r2SCAN meta-GGA gives ordered Hf0.5Ti0.5Rh [P4/mmm] an average QTAIM charge of Hf of 1.46 e, an average QTAIM charge of Ti of 1.49 e and an average QTAIM charge of Rh of -1.48 e. r2SCAN+rVV10 gives KTl2Pb2Br7 [Imm2] an average QTAIM charge of K of 0.87 e, an average QTAIM charge of Tl of 0.70 e, an average QTAIM charge of Pb of 1.17 e and an average QTAIM charge of Br of -0.66 e. r2SCAN meta-GGA predicts that Heusler Pd2HfAl [Fm-3m] has an average QTAIM charge of Pd of -1.49 e, an average QTAIM charge of Hf of 1.77 e and an average QTAIM charge of Al of 1.20 e. r2SCAN+rVV10 gives Fr2GeSe3 [C2/m] an average QTAIM charge of Fr of 0.81 e, an average QTAIM charge of Ge of 1.03 e and an average QTAIM charge of Se of -0.88 e. r2SCAN meta-GGA gives TaNb6Ru [I4/mmm] an average QTAIM charge of Ta of 0.02 e, an average QTAIM charge of Nb of 0.23 e and an average QTAIM charge of Ru of -1.40 e. r2SCAN+U gives La3CeO6 [R-3] an average QTAIM charge of La of 2.10 e, an average QTAIM charge of Ce of 2.07 e and an average QTAIM charge of O of -1.40 e. r2SCAN meta-GGA gives LiSrLaS3 [Pnma] an average QTAIM charge of Li of 0.87 e, an average QTAIM charge of Sr of 1.55 e, an average QTAIM charge of La of 1.93 e and an average QTAIM charge of S of -1.45 e. r2SCAN meta-GGA gives Ba3Pt2O7 [Cc] an average QTAIM charge of Ba of 1.59 e, an average QTAIM charge of Pt of 1.37 e and an average QTAIM charge of O of -1.07 e.